r2SCAN+rVV10 predicts that a shorted capacitor of polar (Pca21) ZrO2 (001) between Mo(110) electrodes (8 cation planes thick, bcc Mo strained to fit the film, abrupt single-domain model, polarization counted from cubic fluorite, with 1/2 O removed and 1/2 N added for each outermost cation at its top interface, polarized away from the top interface, at the interface that the polarization points away from) (remark: not checked against measurements) has a vertical distance between the outermost film cations and the electrode's surface plane of 2.84 angstrom, a buckling of the first electrode layer of 0.30 angstrom, a QTAIM charge per unit area on the closer half of the electrode of 3.96 e/nm², a ⟨q<sub>Bader</sub>⟩ of the film's outermost N atoms of -1.45 e, a ⟨q<sub>Bader</sub>⟩ of the film's outermost O atoms of -1.24 e and a furthest extent of the film's nitrogen beyond its last cation layer towards the electrode of 1.60 angstrom.
r2SCAN+rVV10 gives a shorted capacitor of wurtzite Al0.67Sc0.33N (0001) on Pt(111) and under Hf-ended HfN(111) (8 cation planes thick, ordered alloy with zigzag chains of the rarer cation, fcc Pt and rock-salt HfN strained to fit the film, abrupt single-domain model, polarized toward the top interface, at the interface that the polarization points toward) (remark: not checked against measurements) a vertical distance between the outermost film cations and the electrode's surface plane of 2.32 angstrom, a buckling of the first electrode layer of 0.02 angstrom, a QTAIM charge per unit area on the closer half of the electrode of 3.78 e/nm², a ⟨q<sub>Bader</sub>⟩ of the film's outermost N atoms of -2.25 e and a furthest extent of the film's nitrogen beyond its last cation layer towards the electrode of -0.39 angstrom.
r2SCAN+rVV10 gives (0001)-oriented wurtzite Al<sub>0.75</sub>Y<sub>0.25</sub>N between short-circuited tantalum-terminated TaC(111) electrodes (rock-salt TaC strained to fit a film 8 cation layers thick, ordered alloy with the less common cation in zigzag chains, sharp interfaces, single domain, polarized away from the interface in question) (remark: not checked against measurements; the electrode is strained by up to 6.2%) a vertical distance between the outermost film cations and the electrode's surface plane of 2.64 angstrom, a buckling of the first electrode layer of 0.05 angstrom, a QTAIM charge per unit area on the closer half of the electrode of 4.01 e/nm², a ⟨q<sub>Bader</sub>⟩ of the film's outermost N atoms of -2.13 e and a furthest extent of the film's nitrogen beyond its last cation layer towards the electrode of 0.64 angstrom.
r2SCAN+rVV10 predicts that (001)-oriented polar orthorhombic Hf<sub>0.5</sub>Zr<sub>0.5</sub>O<sub>2</sub> (space group Pca2_1) between short-circuited tantalum-terminated TaN(111) electrodes (8 cation planes thick, ordered alloy, rock-salt TaN strained to fit the film, abrupt single-domain model, polarization counted from cubic fluorite, with 1/2 N added for each outermost cation at its top interface, polarized away from the top interface, at the interface that the polarization points away from) (remark: not checked against measurements; an electrode reconstructed) has a vertical distance between the outermost film cations and the electrode's surface plane of 2.91 angstrom, a buckling of the first electrode layer of 0.10 angstrom, a QTAIM charge per unit area on the closer half of the electrode of 9.66 e/nm², a ⟨q<sub>Bader</sub>⟩ of the film's outermost N atoms of -1.71 e, a ⟨q<sub>Bader</sub>⟩ of the film's outermost O atoms of -1.33 e and a furthest extent of the film's nitrogen beyond its last cation layer towards the electrode of 1.56 angstrom.
r2SCAN+rVV10 predicts that (111)-oriented polar orthorhombic HfO<sub>2</sub> (space group Pca2_1) between short-circuited (0001)-oriented ruthenium electrodes (6 cation planes thick, hcp Ru strained to fit the film, abrupt single-domain model, polarization counted from cubic fluorite, with 1/2 F added for each outermost cation at its top interface, polarized away from the top interface, at the interface that the polarization points away from) (remark: not checked against measurements) has a vertical distance between the outermost film cations and the electrode's surface plane of 3.49 angstrom, a buckling of the first electrode layer of 0.23 angstrom, a QTAIM charge per unit area on the closer half of the electrode of 3.39 e/nm², a ⟨q<sub>Bader</sub>⟩ of the film's outermost F atoms of -0.75 e, a ⟨q<sub>Bader</sub>⟩ of the film's outermost O atoms of -1.20 e and a furthest extent of the film's fluorine beyond its last cation layer towards the electrode of 1.65 angstrom.
r2SCAN+rVV10 gives (001)-oriented polar orthorhombic Hf<sub>0.5</sub>Zr<sub>0.5</sub>O<sub>2</sub> (space group Pca2_1) between short-circuited nitrogen-terminated TiN(111) electrodes (8 cation planes thick, ordered alloy, rock-salt TiN strained to fit the film, abrupt single-domain model, polarization counted from cubic fluorite, with 1/2 H added for each outermost cation at its top interface, polarized toward the top interface, at the interface that the polarization points toward) (remark: not checked against measurements; an electrode reconstructed; the film reconstructed here) a vertical distance between the outermost film cations and the electrode's surface plane of 2.16 angstrom, a buckling of the first electrode layer of 0.20 angstrom, a QTAIM charge per unit area on the closer half of the electrode of -5.17 e/nm², a ⟨q<sub>Bader</sub>⟩ of the film's outermost H atoms of 0.56 e, a ⟨q<sub>Bader</sub>⟩ of the film's outermost O atoms of -1.28 e and a furthest extent of the film's hydrogen beyond its last cation layer towards the electrode of 1.28 angstrom.
r2SCAN+rVV10 gives a shorted capacitor of tetragonal (P4mm) PbTiO3 (001) between Ni-ended NiAl(001) electrodes (16 cation planes thick, ending in TiO2 below and PbO above, CsCl-type NiAl strained to fit the film, abrupt single-domain model, polarized toward the top interface, at the interface that the polarization points toward) (remark: not checked against measurements) a vertical distance between the outermost film cations and the electrode's surface plane of 2.40 angstrom, a buckling of the first electrode layer of 0.21 angstrom, a QTAIM charge per unit area on the closer half of the electrode of -0.81 e/nm², a ⟨q<sub>Bader</sub>⟩ of the film's outermost O atoms of -1.18 e and a furthest extent of the film's oxygen beyond its last cation layer towards the electrode of -0.37 angstrom.
r2SCAN+rVV10 predicts that a shorted capacitor of polar (Pca21) HfO2 (001) between W(110) electrodes (8 cation planes thick, bcc W strained to fit the film, abrupt single-domain model, polarization counted from cubic fluorite, with 1/2 O added and 1/2 H added for each outermost cation at its top interface, polarized toward the top interface, at the interface that the polarization points toward) (remark: not checked against measurements) has a vertical distance between the outermost film cations and the electrode's surface plane of 2.71 angstrom, a buckling of the first electrode layer of 0.44 angstrom, a QTAIM charge per unit area on the closer half of the electrode of 4.89 e/nm², a ⟨q<sub>Bader</sub>⟩ of the film's outermost H atoms of -0.49 e, a ⟨q<sub>Bader</sub>⟩ of the film's outermost O atoms of -1.24 e and a furthest extent of the film's hydrogen beyond its last cation layer towards the electrode of 1.94 angstrom.
r2SCAN+rVV10 gives a shorted capacitor of monoclinic (P21/c) HfO2 (001) between RuAl(110) electrodes (8 cation planes thick, clamped to the polar phase's lattice, twofold axis a along the polar phase's long axis, CsCl-type RuAl strained to fit the film, abrupt single-domain model, at the wider of its two interfaces) (remark: not checked against measurements) a vertical distance between the outermost film cations and the electrode's surface plane of 2.66 angstrom, a buckling of the first electrode layer of 0.52 angstrom, a QTAIM charge per unit area on the closer half of the electrode of 1.79 e/nm², a ⟨q<sub>Bader</sub>⟩ of the film's outermost O atoms of -1.34 e and a furthest extent of the film's oxygen beyond its last cation layer towards the electrode of 1.20 angstrom.
r2SCAN+rVV10 gives WZ AlN(0001) between (0001)-oriented ruthenium plates with no voltage across them (8 cation planes thick, hcp Ru strained to fit the film, abrupt single-domain model, with 1 N added for each outermost cation at its top interface, polarized toward the top interface, at the interface that the polarization points away from) (remark: not checked against measurements) a vertical distance between the outermost film cations and the electrode's surface plane of 2.64 angstrom, a buckling of the first electrode layer of 0.05 angstrom, a QTAIM charge per unit area on the closer half of the electrode of 2.92 e/nm², a ⟨q<sub>Bader</sub>⟩ of the film's outermost N atoms of -2.08 e and a furthest extent of the film's nitrogen beyond its last cation layer towards the electrode of 0.57 angstrom.
r2SCAN+rVV10 predicts that a shorted MIM structure with VN(001) plates and a (001)-oriented P4mm PbTiO<sub>3</sub> insulator (16 cation planes thick, ending in TiO2 below and PbO above, rock-salt VN strained to fit the film, abrupt single-domain model, polarized toward the top interface, at the interface that the polarization points away from) (remark: not checked against measurements; the electrode is strained by up to 5.3%) has a vertical distance between the outermost film cations and the electrode's surface plane of 2.38 angstrom, a buckling of the first electrode layer of 0.39 angstrom, a QTAIM charge per unit area on the closer half of the electrode of 1.51 e/nm², a ⟨q<sub>Bader</sub>⟩ of the film's outermost O atoms of -1.21 e and a furthest extent of the film's oxygen beyond its last cation layer towards the electrode of 0.36 angstrom.